* am-SiO2 with a surface concentration of 4.1 Si-CH3 moieties per nm², C atom (in a molecule with no bond to the surface; bonded to 3 H and N; one of 4 alike) of intact adsorbed Hf(NEtMe)4, coverage = 0.69/nm2: HSE06 ΔSCF on r2SCAN+rVV10 geometries (remark: not checked against measurements; one small patch, and a learned potential made the glass) C 1s BE shift with respect to C attached to 3 H and one N in gas-phase tetrakis(ethylmethylamino)hafnium -0.67 eV
* clean (110) surface of molybdenum, C atom (bonded to 3 H and C; one of 3 alike) of intact adsorbed GaEt3, coverage = 0.89/nm2: PBEsol ΔSCF on r2SCAN+rVV10 geometries (remark: not checked against measurements; at best metastable, as a reacted form is lower) C 1s core-level shift vs. C bonded to 3 H and C in gaseous TEGa (adsorbate-free surface work function added) -1.04 eV
* sapphire (alumina), C dopant on an O site paired with a N dopant on an O site, charge -1, atom: C with 1 N at 1.85 Å and 4 Al at 1.90 to 2.08 Å, part of the defect: PBEsol ΔSCF on r2SCAN geometries (remark: such values missed their lab check; less sure, as charge may have moved towards the hole) C 1s core-level binding energy shift relative to substitutional C on the Al site in charge state +1 -9.91 eV
* bare Si(100), with buckled dimers (p(2×2)), C atom (in C2H6Pt; bonded to 3 H and Pt; one of 2 alike) of reacted Pt(MeCp)Me3 (split into C8H13Pt (on Si) and CH3 (on Si)), coverage 0.85 per nm²: HSE06 ΔSCF on r2SCAN+rVV10 geometries (remark: not checked against measurements; other products may be lower) core-level C 1s binding-energy shift (relative to C bonded to 3 H and Pt in gaseous Pt(MeCp)Me3) -0.57 eV
* monoclinic zirconia [#14], C dopant on an O site paired with a Cl dopant on an O site, charge -1, on the O site with 4 Zr at 2.15 to 2.27 Å and the O site with 3 Zr at 2.05 to 2.16 Å, atom: C with 4 Zr at 2.14 to 2.19 Å and 2 O at 2.72 to 2.76 Å, part of the defect: PBEsol ΔSCF on r2SCAN geometries (remark: such values missed their lab check; less sure, as charge may have moved towards the hole) ΔE_B(C 1s) relative to C_i (q = +4) -10.66 eV
* bare Rh(111), C atom (bonded to 3 F and C; C-F 1.34 to 1.35 Å, C-C 1.52 Å) of intact adsorbed hexafluoroacetylacetone (enol), coverage 1.01 per nm²: PBEsol ΔSCF on r2SCAN+rVV10 geometries (remark: not checked against measurements) core-level C 1s binding-energy shift (relative to C bonded to 3 F and C in gaseous Hhfac, 1.32, 1.34, 1.35 and 1.54 Å from its heavy neighbours, after adding the adsorbate-free surface's work function) -2.39 eV
* clean (110) surface of tungsten, C atom (bonded to 3 H and C; C-C 1.51 Å) of intact adsorbed acetone, coverage = 0.88/nm2: PBEsol ΔSCF on r2SCAN+rVV10 geometries (remark: not checked against measurements) core-level C 1s binding-energy shift (relative to C bonded to 3 H and C in gaseous acetone, after adding the adsorbate-free surface's work function) -1.74 eV
* amorphous Si3N4 with 4.3 NH2 and 4.3 NH per nm², C atom (in C9H10O2Ru; bonded to 3 H and C) of reacted RuCpEt(CO)2 (inserted into a surface Si-N bond), coverage 0.86 per nm²: r2SCAN ΔSCF on r2SCAN+rVV10 geometries (remark: not checked against measurements; one small patch, and a learned potential made the glass; the surface is metastable, as it has a lower form; other products may be lower) core-level C 1s binding-energy shift (relative to C bonded to 3 H and C in gaseous RuCpEt(CO)2) -1.84 eV, initial-state part of the C 1s shift (relative to C bonded to 3 H and C in gaseous RuCpEt(CO)2) -0.93 eV, final-state (screening) part of the C 1s shift (relative to C bonded to 3 H and C in gaseous RuCpEt(CO)2) -0.91 eV
* N-incorporated SiO2 on the polar surfaces of 4H-SiC, C atom (bonded to 1 H at 1.11 Å and 3 Si at 1.90 to 1.97 Å; bonded to the added H; 3.8 Å into the 4H-SiC from the interface at the Si face (0001) of 4H-SiC) at interstitial H (charge +1; 4.5 Å into the 4H-SiC from the interface at the Si face (0001) of 4H-SiC) in a stack: r2SCAN ΔSCF on HSE06 geometries (remark: atoms' shifts narrowly missed their lab check; one small model of the interface) C 1s binding energy minus its average over interior sites of the 4H-SiC without the defect 1.61 eV
* (2×2)-O/Ru(0001) (0.25 ML, hcp hollow), C atom (in C5H5; bonded to H and 2 C, and to Ru of the surface; C-C 1.43 to 1.47 Å, C-surface Ru 2.24 Å; one of 3 alike) of the adsorbed product of the step RuCp2 → Ru(C5H5)* + C5H5*, coverage = 0.99/nm2: r2SCAN ΔSCF on r2SCAN+rVV10 geometries (remark: not checked against measurements; the product may have lower forms) vacuum-referenced C 1s binding-energy shift (work function of the adsorbate-free surface added) vs. C bonded to H, 2 C and Ru in gas-phase bis(cyclopentadienyl)ruthenium -0.89 eV, initial-state part of the C 1s shift (relative to C bonded to H, 2 C and Ru in gaseous RuCp2, after adding the adsorbate-free surface's work function) 1.59 eV, final-state (screening) part of the C 1s shift (relative to C bonded to H, 2 C and Ru in gaseous RuCp2, after adding the adsorbate-free surface's work function) -2.48 eV
* clean (111) surface of aluminum, C atom (in C2H5; bonded to 3 H and C) of reacted ZnEt2 (split into C2H5Zn (on Al) and C2H5 (on Al)), coverage = 0.91/nm2: r2SCAN ΔSCF on r2SCAN+rVV10 geometries (remark: not checked against measurements; other products may be lower) binding-energy shift of the C 1s XPS peak, vacuum-referenced by adding the adsorbate-free surface's work function, relative to C attached to 3 H and one C in gas-phase ZnEt2 -1.93 eV, initial-state part of the C 1s shift (relative to C bonded to 3 H and C in gaseous ZnEt2, after adding the adsorbate-free surface's work function) 0.13 eV, final-state (screening) part of the C 1s shift (relative to C bonded to 3 H and C in gaseous ZnEt2, after adding the adsorbate-free surface's work function) -2.06 eV
* clean (0001) surface of cobalt, C atom (bonded to 3 H and N; one of 2 alike) of intact adsorbed SiMe3(NMe2), coverage = 1.19/nm2: PBEsol ΔSCF on r2SCAN+rVV10 geometries (remark: not checked against measurements) C 1s BE shift from C attached to 3 H and one N in TMSDMA vapor, after addition of the adsorbate-free substrate's work function -0.63 eV
* amorphous HfO2 with 6.7 OH groups/nm², C atom (bonded to 3 H and O) of intact adsorbed SiMe3(OMe), coverage = 0.84/nm2: HSE06 ΔSCF on r2SCAN+rVV10 geometries (remark: not checked against measurements; one small patch, and a learned potential made the glass) core-level C 1s binding-energy shift (relative to C bonded to 3 H and O in gaseous SiMe3(OMe)) -0.93 eV
* clean (111) surface of iridium, C atom (bonded to 2 H and C, and to Ir of the surface; one of 2 alike) of intact adsorbed C2H4, coverage = 0.98/nm2: r2SCAN ΔSCF on r2SCAN+rVV10 geometries (remark: not checked against measurements) E_B(C 1s) + Φ(adsorbate-free surface) − E_B(C 1s, C bonded to 2 H and C in C2H4 gas) -2.32 eV, ΔBE_initial(C 1s) vs C bonded to 2 H and C in gas-phase C2H4 (adsorbate-free surface WF added) 1.18 eV, final-state contribution to the C 1s core-level shift relative to C bonded to 2 H and C in gas-phase C2H4 after adding the work function of the adsorbate-free surface -3.50 eV
* pristine NiSi(010) in the Pnma setting with b as the smallest lattice parameter, C atom (bonded to O and Mo; one of 4 alike) of intact adsorbed Mo(CO)6, coverage = 0.89/nm2: r2SCAN ΔSCF on r2SCAN+rVV10 geometries (remark: not checked against measurements; the thin slab distorts; the surface is metastable, as it has a lower form; at best metastable, as a reacted form is lower; a bond of the surface opens) C 1s core-level shift (work function of the adsorbate-free surface added) with respect to C bound to O and Mo in gaseous molybdenum hexacarbonyl -2.54 eV, initial-state part of the C 1s shift (relative to C bonded to O and Mo in gaseous hexacarbonylmolybdenum, after adding the adsorbate-free surface's work function) -0.10 eV, final-state (screening) part of the C 1s shift (relative to C bonded to O and Mo in gaseous hexacarbonylmolybdenum, after adding the adsorbate-free surface's work function) -2.44 eV
* (100)-oriented Si0.5Ge0.5 in the 2×1 dimer reconstruction with one chemisorbed H at every dimer atom, C atom (in C5H13AlO; bonded to 3 H and C; one of 2 alike) of reacted AlMe2(OiPr) (inserted into a surface Ge-Si bond), coverage = 0.82/nm2: r2SCAN ΔSCF on r2SCAN+rVV10 geometries (remark: not checked against measurements; one random arrangement of the alloy; other products may be lower) C 1s CLS (zero at C attached to 3 H and C in gas-phase Me2AlOiPr) -0.36 eV, initial-state part of the C 1s shift (relative to C bonded to 3 H and C in gaseous AlMe2(OiPr)) 1.08 eV, final-state (screening) part of the C 1s shift (relative to C bonded to 3 H and C in gaseous AlMe2(OiPr)) -1.44 eV
* bare NiAl(110), C atom (bonded to 3 H and C; 4.0 Å above the adsorbate-free surface's top heavy atom) of intact adsorbed iPrOH, coverage 1.08 per nm²: PBEsol ΔSCF on r2SCAN+rVV10 geometries (remark: not checked against measurements; the hole is probably overscreened in this small cell; a charge-transfer final state, so the main line may lie higher) core-level C 1s binding-energy shift (relative to C bonded to 3 H and C in gaseous iPrOH, after adding the adsorbate-free surface's work function) 0.16 eV
* clean (100) surface of TiN, C atom (bonded to 3 H and N; one of 6 alike) of intact adsorbed HfCp(NMe2)3, coverage = 0.86/nm2: r2SCAN ΔSCF on r2SCAN+rVV10 geometries (remark: not checked against measurements; the hole is probably overscreened in this small cell) ΔBE(C 1s) vs. C bonded to 3 H and N in HfCp(NMe2)3(g) (adsorbate-free surface work function added) -1.85 eV, final-state (screening) part of the C 1s shift (relative to C bonded to 3 H and N in gaseous HfCp(NMe2)3, after adding the adsorbate-free surface's work function) -2.24 eV
* clean (111) surface of copper, C atom (bonded to O and Co, and to Cu of the surface; one of 2 alike) of intact adsorbed CoCp(CO)2, coverage = 1.14/nm2: PBEsol ΔSCF on r2SCAN+rVV10 geometries (remark: not checked against measurements) C 1s core-level shift (CLS) referenced to gaseous CpCo(CO)₂ (C bonded to O and Co) after addition of the adsorbate-free substrate's work function -1.89 eV